DFT results

HoNiAl4 in #63 was studied in r²SCAN, where its compression modulus equals 102 GPa.
θ-Al2O3 in #12 was studied in HSE06, where its calculated direct band gap equals 6.88 eV and its calculated electronic band gap Eg with SOC included equals 6.57 eV. In experiments on Al2O3 (C2/m), the band gap is 7.4 eV (θ). In experiments on Al2O3 (α, R-3c), the band gap is 8.8 eV (direct).
Within r²SCAN, ScZrFe4 in #216 is found to have a 3d-projected local density of states at the Fermi level per eV per scandium atom of 0.19, a 4d-projected local density of states at the Fermi level per eV per zirconium atom of 0.24 and a 3d-projected local density of states at the Fermi level per eV per iron atom of 0.30.
Within r2SCAN+U+rVV10, MnF2·2H2O in #12 is found to have a me* along b of 0.50 m₀, an electron effective mass along an axis tilted 26 degrees from [101] of 0.52 m₀ and an electron effective mass along an axis tilted 10 degrees from [10−1] of 0.53 m₀.
Within r²SCAN, LaCoGa4 in #63 is found to have a 5d-projected local density of states at the Fermi level per eV per lanthanum atom of 0.36, a 4f-projected local density of states at the Fermi level per eV per lanthanum atom of 0.094, a 3d-projected local density of states at the Fermi level per eV per cobalt atom of 0.68, a 4s-projected local density of states at the Fermi level per eV per gallium atom of 0.041 and a 4p-projected local density of states at the Fermi level per eV per gallium atom of 0.20.
Within r²SCAN, Eu3Ga8 in Immm is found to have an interband contribution to ε2 at 0.5 eV of 55, an interband contribution to ε2 at 0.75 eV of 41, an interband contribution to ε2 at 1 eV of 25, an interband contribution to ε2 at 1.25 eV of 20, an interband contribution to ε2 at 1.5 eV of 19 and an interband contribution to ε2 at 2 eV of 23.
Li2Ca2Si2O7 in #178 was studied in r²SCAN, where its 3p orbital population per Si atom (occupied states) equals 0.9, its Si 3p-band center vs. VBM (occupied states) equals -3.47 eV, its 2p orbital population per O atom (occupied states) equals 5.3 and its O 2p-band center vs. VBM (occupied states) equals -1.90 eV.
Lu3Y13O24 in #5 was studied in r²SCAN, where its mh at 3° to [001] equals 2.6 m₀, its b-axis hole effective mass equals 6.8 m₀ and its hole eff. mass (3° from bc-plane normal) equals 11 m₀.
Within HSE06, CsCrTiF6 in #5 is found to have a calculated energy gap of 3.0 eV.
Sr2Fe4GeP3 in #38 was studied in r²SCAN, where its slope of ln(magnetic moment) vs. ln(volume) equals 0.95 and its bulk modulus equals 60.7 GPa.
Within r2SCAN+rVV10 shifted to the HSE06 gap, C11H12ClNO4S in #2 is found to have an absorption threshold for vertical transitions at α = 1 μm⁻¹ of 3.78 eV, a calculated optical absorption onset relative to Eg of 0.06 eV, an absorption threshold for vertical transitions at α = 10 μm⁻¹ of 3.95 eV, an absorption coefficient at 589 nm from direct transitions of 0.00 per μm and an ideal PCE at 0.5 μm absorber thickness (direct transitions only) of 0.3 %.
Pd8InSn2 in #12 was studied in r²SCAN, where its 4d orbital population per Pd atom (occupied states) equals 9.4, its barycentre of the filled part of the Pd 4d band referenced to the Fermi energy equals -2.82 eV, its 5s orbital population per In atom (occupied states) equals 1.1, its barycentre of the filled part of the In 5s band referenced to the Fermi energy equals -6.28 eV, its 5p orbital population per In atom (occupied states) equals 2.0 and its barycentre of the filled part of the In 5p band referenced to the Fermi energy equals -3.47 eV.
YAg7F12 in #2 was studied in r²SCAN, where its second-order elastic constant C11 equals 38.5 GPa, its second-order elastic constant C12 equals 31.0 GPa, its second-order elastic constant C13 equals 21.2 GPa, its second-order elastic constant C22 equals 82.2 GPa, its second-order elastic constant C23 equals 27.4 GPa and its second-order elastic constant C33 equals 29.1 GPa.
SrMg30ZnO32 in P4/mmm was studied in r2SCAN shifted to the HSE06 gap, where its long-wavelength limit of the optical refractive index n∞ equals 1.70, its electronic contribution to the dielectric constant equals 2.89, its index of refraction at 589 nm equals 1.72, its birefringence Δn at long wavelengths equals 0.001, its optical birefringence at 589 nm equals 0.001 and its Abbe number Vd equals 65.
AuAsAt in #2 was studied in r2SCAN+rVV10, where its principal component of the electric field gradient at the arsenic site equals -9.34 ×10²¹ V/m², its η of the EFG at As equals 0.56, its As NQCC (absolute value) equals 70.2 MHz, its highest-frequency As NQR line equals 36.9 MHz, its principal component of the electric field gradient at the astatine site equals -104 ×10²¹ V/m² and its η of the EFG at At equals 0.32.
Within r2SCAN+rVV10, C6H16Cl2GeP2 in #15 is found to have an E_hull of 22 meV/atom, a cohesive energy per atom of 3.91 eV/atom and a density of 1.73 g/cm³.
ScHfPdPt in #216 was studied in r²SCAN, where its interband contribution to ε2 at 0.5 eV equals 100, its interband contribution to ε2 at 0.75 eV equals 30, its interband contribution to ε2 at 1 eV equals 13, its interband contribution to ε2 at 1.25 eV equals 8.5, its interband contribution to ε2 at 1.5 eV equals 8.8 and its interband contribution to ε2 at 2 eV equals 6.9.
LiLuCu2F8 in I422 was studied in r2SCAN shifted to the HSE06 gap, where its absorption threshold for vertical transitions at α = 1 μm⁻¹ equals 5.61 eV, its calculated optical absorption onset relative to Eg equals 0.08 eV, its absorption threshold for vertical transitions at α = 10 μm⁻¹ equals 5.97 eV, its absorption coefficient at 589 nm from direct transitions equals 0.00 per μm and its ideal PCE at 0.5 μm absorber thickness (direct transitions only) equals 0.0 %.
Y3Zn11 in Immm was studied in r²SCAN, where its interband contribution to ε2 at 3 eV equals 13 and its interband contribution to ε2 at 5 eV equals 7.8.
Within r²SCAN, NiCu2Zn9 in P-1 is found to have a L* value of 87, a colour parameter a* of -1, a CIELAB b* of 2 and a C*ab of 2.
Within r²SCAN, Fe5Co6Ge in #71 is found to have a 3d-projected local density of states at the Fermi level per eV per iron atom of 0.27, a 3d-projected local density of states at the Fermi level per eV per cobalt atom of 0.12, a 4s-projected local density of states at the Fermi level per eV per germanium atom of 0.038 and a 4p-projected local density of states at the Fermi level per eV per germanium atom of 0.23.
Within r²SCAN, Sc5Mg2 in #139 is found to have a reflectivity (450 nm) of 46 %, a reflectivity (550 nm) of 57 %, a reflectivity (633 nm) of 57 % and a reflectivity (650 nm) of 57 %.
Within r2SCAN+rVV10 shifted to the HSE06 gap, CaCl2·2H2O in #60 is found to have a long-wavelength limit of the optical refractive index n∞ of 1.59, an electronic contribution to the dielectric constant of 2.53, an index of refraction at 589 nm of 1.61, a birefringence Δn at long wavelengths of 0.004, an optical birefringence at 589 nm of 0.004 and an Abbe number Vd of 54.
Li4MnOF5 in #12 was studied in r2SCAN+U shifted to the HSE06 gap, where its absorption threshold for vertical transitions at α = 1 μm⁻¹ equals 4.21 eV, its calculated optical absorption onset relative to Eg equals 0.30 eV, its absorption threshold for vertical transitions at α = 10 μm⁻¹ equals 5.63 eV, its absorption coefficient at 589 nm from direct transitions equals 0.00 per μm and its ideal PCE at 0.5 μm absorber thickness (direct transitions only) equals 0.0 %.